compound, space group, system, method, remark, formation energy [eV]
Li2TaNbO6, Amm2, "neutral Li vacancy, 30-atom cell, from the pure elements", r2SCAN meta-GGA, doubtful: it includes the strain energy of another functional's geometry, 5.4
VTaNbC3, "P3m1, #156", "neutral vacancy on the vanadium sublattice, 24-atom cell, from the pure elements", DFT (PBEsol), -, 4.8